Calculated properties

compound	method	grain boundary segregation energy for the lowest-energy site [eV]	solute relaxation volume [Å³]
indium in platinum at 600 K	r2SCAN	-0.440	3.46
Pd in Pt at 700 K	r2SCAN	-0.053	-0.528